DFT results

non-crystalline InGaZnO4, In atom (neighbours O at 2.05, 2.14, 2.15 and 2.44 Å; H at 1.81 Å; nearest metal Zn at 3.11 Å; 1.81 Å from the defect) at an O vacancy holding one H (charge 0; as H on metal; the missing O was bonded to 2 In and 1 Zn; nearest metals In at 1.9 Å, In at 2.2 Å, Zn at 2.4 Å, Ga at 3.4 Å and Ga at 3.6 Å); DFT-r2SCAN (remark: a learned potential made the glass; it may ionize in a larger cell; this form is never the stable one in HSE06); s-orbital spin population in the atom's PAW sphere 0.043 electrons; spin-up minus spin-down p occupancy of the atom's PAW sphere 0.035 electrons; net spin of d character in the atom's projector augmented-wave sphere 0.003 electrons